At the HSE level, Sc5Co4Ni in P4/mmm (+0.8% uniaxial strain along [100]) shows a computed band gap of 0.0 eV.

At the DSH level, Li2BeZnSb2 in P-4m2 shows a computed band gap of 1.3 eV.

According to r2SCAN+rVV10, InGa3AsBi3 in Amm2 (under biaxial strain of -0.5% in the (001) plane) has a computed band gap of 0.0 eV.

At the GGA-PBEsol level, Co2CsP2 in I4/mmm shows a computed band gap of 0.0 eV.

At the HSE level, Ba4Se2STe in Pmmm shows a computed band gap of 2.5 eV.

At the r2SCAN+SOC level, W2N in R-3m (at a pressure of 8 GPa) shows a computed band gap of 0.0 eV.

At the HSE level, Pd2Mg3Ca2 in C2/m ((001) biaxial strain, ε∥ = +2%, ε⊥ = 0) shows a computed band gap of 0.0 eV.

According to DD-PBE0, AuAlS2 in Ibam has a computed band gap of 2.1 eV.

According to HSE, Y2C electride (under biaxial strain of -0.8% in the (0001) plane) has a computed band gap of 0.0 eV. Measurements on unstrained Y2C (R-3m) find a band gap of 0 eV (metallic, no gap).

At the BLYP level, InAgTe2O8 in C2/m (under biaxial strain of +3% in the (001) plane) shows a computed band gap of 0.5 eV.

According to r2SCAN+D3(BJ), V2CAsP in P2/m has a computed band gap of 0.0 eV.

At the r²SCAN level, GaK4Br5 in I4 (under biaxial strain of +3% in the (001) plane) shows a computed band gap of 4.0 eV.